DFT results

1. Sc6AgAl5 [Cmmm]: r²SCAN Sc 3d PDOS at E$_{F}$ (states/eV/Sc atom) 0.76, Ag 4d PDOS at E$_{F}$ (states/eV/Ag atom) 0.15, Al 3p PDOS at E$_{F}$ (states/eV/Al atom) 0.20
2. Sc$_{2}$Mn$_{2}$Ge$_{2}$C [I4/mmm]: r²SCAN V$_{zz}$(C) 0.48 ×10²¹ V/m², asymmetry parameter of the electric field gradient at C 0.54